Calculated properties

* rhombohedral HgZnSeTe [R3m, #160], +2% strain along [112̄0], no Poisson relaxation: PET-OMAD-S+D3(BJ) (machine-learned potential) lowest Γ-point phonon frequency excluding acoustic modes (imaginary reported as negative) 26.35 cm^-1